Computed values

Crystal & Space group & System & Method & Enthalpy of formation [eV atom⁻¹] & measured \\
\hline
rhombohedral Ca₂SrH₄Te & R3m, No. 160 & - & r2SCAN & -0.90 & - \\
triclinic Tl₂GeS₃ & P-1, No. 2 & - & r2SCAN+rVV10 & -0.50 & - \\
hexagonal BaCsSb & P-62m, No. 189 & - & r2SCAN+rVV10 & -0.93 & - \\
orthorhombic BiFeO₃ (bismuth ferrite) & Pcca, No. 54 & - & r2SCAN & -1.48 & - \\
monoclinic CrCl₂ (chromium(II) chloride) & P2₁/c, No. 14 & - & r2SCAN+U & -1.33 & CrCl2 (orthorhombic, Pnnm): formation enthalpy -395.4 kJ/mol (298 K) \\
calcite lutetium borate & - & - & r2SCANh & -3.35 & - \\
orthorhombic CrCs₂F₄ & Cmce, No. 64 & - & r2SCAN+U & -2.91 & - \\
VFeB2 & Pmma & - & r2SCAN & -0.56 & - \\
tetragonal MnI₂ (manganese(II) iodide) & P4₂/nmc, No. 137 & - & r2SCAN+rVV10 & -0.77 & MnI2 (P-3m1): formation enthalpy -0.857 eV/atom (298 K) \\
CuAuSeS3 & P21/m & - & r2SCAN+rVV10 & -0.10 & - \\
K4MnMo3O12 & P1 & - & r2SCAN+U & -2.14 & - \\
orthorhombic BaLiCl₃ & Ama2, No. 40 & - & BEEF-vdW & -2.43 & - \\
orthorhombic Rh₂MnSi₂ & Pnma, No. 62 & - & r2SCAN & -0.51 & - \\
CaSO4 & Cmcm & - & r2SCAN & -2.35 & formation enthalpy -1434.1 kJ/mol (insoluble form, 298 K) \\
monoclinic FeLiCl₄ & P2₁/c, No. 14 & - & r2SCAN+U+rVV10 & -1.36 & - \\
CsCaBi & P63/mmc & - & HSEsol & -0.64 & - \\
L12 Ni₃Ge & Pm-3m, No. 221 & - & r2SCAN & -0.24 & formation enthalpy -117 kJ/mol \\
CaO6 & Fddd & - & r2SCAN & -0.73 & - \\
trigonal Sc₉Ni₂Te₈ & P-3m1, No. 164 & - & r2SCAN & -1.18 & - \\
K2Se3 & Cmc21 & - & r2SCAN+rVV10 & -0.96 & - \\
triclinic FeAlP₂O₈ & P1, No. 1 & - & r2SCAN+U & -2.56 & - \\
monoclinic ordered LuI₁.₂₅Cl₁.₇₅ & C2, No. 5 & - & r2SCAN+rVV10 & -2.12 & - \\
tetragonal AgBaF₄ & I4/mcm, No. 140 & - & r2SCAN+rVV10 & -2.78 & - \\
orthorhombic Mn₂PN₃ & Cmc2₁, No. 36 & - & r2SCAN & -0.68 & - \\
orthorhombic Pd₄Fe₃Na & Pmmm, No. 47 & - & r2SCAN & -0.04 & - \\
orthorhombic Be₂NiB₂ & Pnnm, No. 58 & - & PBE & 0.14 & - \\
tetragonal MoMnCoO₆ & P-42₁m, No. 113 & - & r2SCAN+rVV10 & -1.86 & - \\
trigonal PdTeS & P3m1, No. 156 & - & r2SCAN+rVV10 & -0.29 & - \\
orthorhombic K₂SiN₂ & Ibam, No. 72 & without spin polarization & r2SCAN+rVV10 & -0.76 & - \\
cubic AuCu₄Sc & F-43m, No. 216 & - & r2SCAN & -0.33 & - \\
rhombohedral CdSr₂Br₆ & R-3m, No. 166 & - & HSE06+D3 & -1.85 & - \\
CoV2O6 & I4/mmm & - & r2SCAN & -2.21 & - \\